DFT results

tetragonal W₂N of β-Mo₂N type, bare (001) surface, ordered monolayer of the carboxylic acid C9H18O2 (R-COOH → RCOO* + ½ H2, R = octyl), molecular coverage 3.64 nm⁻², 2 per periodic cell | optB88-vdW on rev-vdW-DF2 geometries (remark: this kind of calculation missed its lab check; such changes were mostly too negative; noisy by about 0.05 eV) | work function change upon coating: -1.34 eV
short-circuited Ir(111)/wurtzite Al₀.₆₇Sc₀.₃₃N(0001)/Ir(111) capacitor, 8 cation planes thick, ordered alloy with zigzag chains of the rarer cation, fcc Ir strained to fit the film, abrupt single-domain model, polarized from bottom to top, with one N moved from the film's outermost layer into the electrode at the bottom interface, one per 55 Å², neutral cell, planes counted from the interface that the polarization points away from | r2SCAN+rVV10 (remark: not checked against measurements) | LDOS at E_F (cation plane 1): 0.035 per eV per cation | LDOS at E_F (cation plane 2): 0.0034 per eV per cation | LDOS at E_F (cation plane 3): 0.00054 per eV per cation | LDOS at E_F (cation plane 4): 9.4e-05 per eV per cation | LDOS at E_F (cation plane 5): 0.00023 per eV per cation | LDOS at E_F (cation plane 6): 0.00090 per eV per cation
ZB GaAs, As-site vacancy paired with a Te-for-As substitution (V_As–Te_As), M_tot = 1 μ_B at q = +1, M_tot = 0 μ_B at q = 0 | HSE06 hybrid DFT (remark: one charge is never the lowest (negative U); one vibration describes it poorly; from an extrapolated curve; such barriers missed their lab check, and real ones can be far lower) | ΔE_b for hole capture, q = 0 (classical, from potential energy curves along the configuration coordinate): 0.01 eV | hole capture barrier from Marcus theory (initial charge state 0): 0.01 eV
α-cristobalite SiO2(101) with 4.9 single silanols per nm², band of the symmetric Mo-Cl stretch of Cl bonded to Mo (mixed with the skeletal bend at Mo bonded to two Cl, N and two O; one mode per cell) at the reacting site after the step O-MoOCl3* + NH3 → O-MoOCl2(NH2)* + HCl (earlier: MoOCl4 binds at O-H and loses Cl as HCl), 1.6 nm² cell | r2SCAN+rVV10 (remark: not checked against measurements; the product may have lower forms; less sure, as it couples to atoms that were held) | per-cell infrared absorption intensity for light polarized normal to the surface: 0.2 km/mol
the intermediate in the aqueous cleavage of the Ge-Si bond of GeH2(SiH3)-SiH3 (a cluster model of SiGe) by water, 4 further explicit waters, in pure water, direct path with no adduct; at this point: with the bond broken and a new group on the center | B3LYP-D4/C-PCM | interatomic distance r(Ge-Si) for the bond to the departing group: 4.252 Å
Ni3Si (space group Pm-3m), V migration by the vacancy mechanism, on Ni's site, paired with a vacancy of Ni | optB86b-vdW on r2SCAN geometries (remark: not checked against measurements; an upper bound; activation energies built on it missed their lab check) | 3D migration barrier: 0.90 eV | highest transition-state energy among the impurity hops, referenced to the ground-state impurity–vacancy complex: 0.52 eV
a-Ga-Zn-O (cation ratio Ga:Zn = 5:1), H atom (neighbours Ga at 1.74 Å (which has 4 O), Zn at 1.74 Å (3 O); nearest O at 2.52 and 2.54 Å) at an O vacancy holding one H (charge 0; as H on metal; the missing O was bonded to 2 Ga and 2 Zn; nearest metals Zn at 1.8 Å, Ga at 1.9 Å, Ga at 2.0 Å, Zn at 2.2 Å and Ga at 3.3 Å) | HSE06 on r2SCAN geometries (remark: not checked against measurements; a learned potential made the glass; it may ionize in a larger cell; this form is never the stable one in HSE06) | isotropic hyperfine coupling a_iso(¹H): 100 MHz | A_min(¹H) (hyperfine principal value of smallest magnitude): 93.0 MHz | intermediate-magnitude principal value of the ¹H hyperfine tensor: 97.0 MHz | principal ¹H hyperfine coupling constant of greatest magnitude: 111 MHz
clean TiN(100) surface, ordered monolayer of the carboxylic acid C19H38O2 (R-COOH → RCOO* + ½ H2, R = octadecyl) | optB88-vdW on rev-vdW-DF2 geometries (remark: not checked against measurements; a small difference, which magnifies errors) | differential reaction energy per molecule from 3.20 to 3.74 molecules/nm² (negative = favorable): -5.3 eV | differential reaction energy per molecule from 3.74 to 4.48 molecules/nm² (negative = favorable): -4.8 eV
product complex for the gas-phase ligand-exchange reaction SnH₃Cl + AlH₃ → SnH₄ + AlH₂Cl, multiplicity = 1 | PW6B95-D3(BJ)//ωB97X-D3(BJ) (remark: not checked against measurements) | ΔH(298 K) relative to separated reactants: -107.8 kJ mol⁻¹
amorphous In-Ga-Zn oxide (In:Ga:Zn = 3:2:1), O atom (bonded to 2 In and 2 Ga at 1.88 to 2.39 Å), defect-free, quenched sample 4 | LAK on r2SCAN geometries (remark: such values missed their lab check; a learned potential made the glass) | ¹⁷O quadrupole coupling constant (C_Q): -2.25 MHz
clean InAs(110), N atom (in C6H18HfN3; bonded to 2 C and Hf; one of 3 alike) of the adsorbed product of the step Hf(NMe2)4 → Hf(NMe2)3* + NMe2*, 0.64 nm⁻² coverage | HSE06 ΔSCF on r2SCAN+rVV10 geometries (remark: its lab check passed, but had no case like this; the product may have lower forms) | N 1s binding energy (referenced to the vacuum level of the adsorbate-free surface, calibrated to one measured line): 402.80 eV
elementary step IrH(PF₃)₄* → Ir(PF₃)₄* + H* on P-covered Ir(111) with 5.0 preadsorbed P atoms per nm², surface cell area 1.61 nm² | optB88-vdW//rev-vdW-DF2 (remark: the same calculation in rev-vdW-DF2 missed its lab check on clean surfaces' barriers) | transition-state energy relative to the adsorbed reactant: 1.41 eV | activation barrier for the back reaction starting from separately adsorbed products: 1.77 eV | E_TS − E(gas-phase reactant): 0.60 eV
polar o-Hf₀.₅Zr₀.₅O₂ co-doped on the cation sublattice with La (12.5%) and Mo (6.25%), 0 GPa, Hf₁₃Zr₁₃La₄Mo₂O₆₄ quasirandom supercell, single configuration | DFT (PBEsol) (remark: not checked against measurements; uncertain, as one strain is very soft) | bulk modulus (Voigt–Reuss–Hill average): 172 GPa | shear modulus (Voigt–Reuss–Hill average): 77 GPa
a-SiO₂ between two Ru(0001) contacts (1.1 extra O/nm²), Si atom (bonded to 3 O at 1.63 to 1.68 Å and 1 N at 1.65 Å; bonded to the added N; 4.6 Å into the amorphous SiO2 from the electrode's outer plane) at N on O's site (4.4 Å into the amorphous SiO2 from the electrode's outer plane) in a stack | r2SCAN ΔSCF (remark: atoms' shifts narrowly missed their lab check; one small model of the interface; the frozen core made Si's shifts 12% too large in test molecules) | E_B(Si 2p, with defect) − E_B(Si 2p, same atom without defect): -2.65 eV
cubic GaP, Mg-for-Ga substitution (Mg_Ga), charge -1, atom: P with 3 Ga at 2.32 to 2.33 Å and 1 Mg at 2.46 Å, 2.5 Å from the defect | HSE06 ΔSCF on r2SCAN geometries (remark: such values missed their lab check, which had only other elements; one k-point can split like atoms by about 0.3 eV) | E_B(P 2p) − E_B(P 2p, perfect crystal): -0.83 eV
Si₃H₈* → SiH₃SiH₂* + SiH₃* step on Si-terminated Mo₃Si(110) already holding 3.0 CO* per nm², surface cell area 1.35 nm² | rev-vdW-DF2 (remark: not checked against measurements; it may split as it lands; an adsorbate has partly split) | surface reaction energy ΔE, each adsorbate in its own cell: -1.06 eV
clean anatase TiO₂(101) surface, surface Ti atom (bonded to 5 O, and to N of the adsorbate; 0.8 Å below the adsorbate-free surface's top heavy atom) beside intact adsorbed aniline, 0.86 nm⁻² coverage | HSE06 ΔSCF on r2SCAN+rVV10 geometries (remark: its calibration, in a metal, may not carry over; less sure, as electrons probably drifted into a level that the hole pulls down; less sure for a transition metal in a compound) | Ti 2p3/2 binding energy (referenced to the vacuum level of the adsorbate-free surface, calibrated to one measured line): 463.49 eV
AlTi₂C (space group P6₃/mmc, hexagonal), Zn-for-C substitution (Zn_C) | r2SCAN meta-GGA (remark: not checked against measurements) | solution energy of Zn relative to bulk Zn and diamond: 5.83 eV
Si(110) surface with all other sites capped by H, band of the bend of SiH bonded to three Si (2 modes per cell) beside the reacting site before the step SnH4(g) → SnH3* + H* (at two bonded surface atoms (bare Si and bare Si)), cell area 1.3 nm² | DFT (PBEsol) (remark: not checked against measurements; rough, from few k-points) | IR intensity per cell summed over both in-plane directions: 560 km/mol
gas-phase reaction MoO(OH)₂Cl₂ + H₂O → MoO(OH)₃Cl + HCl | ωB97X-D3(BJ) | singlet TS entropy relative to isolated reactants (T = 298 K, p = 1 bar): -154.4 J/(mol K) | ZPE(TS) − ΣZPE(isolated reactants) for the singlet path: -2.8 kJ mol⁻¹
RhSi (space group Pnma, orthorhombic), C diffusing interstitially | PBEsol on rescaled r2SCAN geometries (remark: not checked against measurements) | diffusion barrier along [100] without ZPE correction: 1.14 eV | ZPE-corrected migration barrier in the [100] direction (ZPE from r2SCAN): 1.11 eV
the reaction Ta(CH3)3Cl2* → Ta(CH3)3Cl* + Cl* on Si-terminated TaSi2(10-12) precovered with 13.8 H per nm², 1.53 nm² cell | harmonic transition-state theory on RPBE//rev-vdW-DF2 (remark: the surface itself rearranges; may be too fast, as any rise to the separated fragments isn't counted; the reactant is unbound in this method, so this means little) | log10 of the forward rate constant in s⁻¹ at 200 °C: -1.3 | log10 of the forward rate constant in s⁻¹ at 300 °C: 0.9 | log10 of the forward rate constant in s⁻¹ at 400 °C: 2.6
BSG (Si₃₀B₈O₇₂, B:Si = 4:15), reaction Si-O + H2 → Si-H + H-O of one molecule with one Si-O bond, at a typical Si–O–Si linkage of 136°, breaking bond 1.62 Å, target Si bonded to 4 O, leaving O to 2 Si | r2SCAN+rVV10 (remark: the glass is a bond-switching model) | ZPE correction to the energy of the reactant complex (relative to the isolated molecule and pristine glass): 0.09 eV | zero-point energy correction to the transition-state energy relative to the free gas and the empty glass: 0.13 eV | ΔE_ZPE for the reaction (starting from the free gas and the empty glass): 0.25 eV
C (space group Fd-3m), Be on C's site next to Ge on C's site, charge 0, atom: Ge with 6 C at 1.83 to 2.33 Å and 1 Be at 1.98 Å, part of the defect | PBEsol ΔSCF on r2SCAN geometries (remark: such values missed their lab check; one k-point can split like atoms by about 0.3 eV) | Ge 2p core-level binding energy shift relative to substitutional Ge on the C site in charge state 0: 0.35 eV